{"compound": "low-density amorphous InGaZnO4 (5.53 g/cm³)", "system": "Ga atom (bonded to 4 O; 3.64 Å from the defect) at interstitial H (charge -1; as H on metal; nearest metals Zn at 1.6 Å, Zn at 1.7 Å, In at 2.3 Å, Ga at 3.3 Å and Zn at 3.5 Å)", "method": "r2SCAN meta-GGA", "remark": "not checked against measurements; a learned potential made the glass; usually not the lowest form at this charge; without the cell's charged background, about 0.2 eV higher per unit of positive charge; with the core hole its sign may differ", "initial-state Ga 1s binding-energy shift (relative to its element's mean in the defect-free film) [eV]": -0.06, "initial-state Ga 1s binding-energy shift (relative to the same atom without the defect) [eV]": -0.17}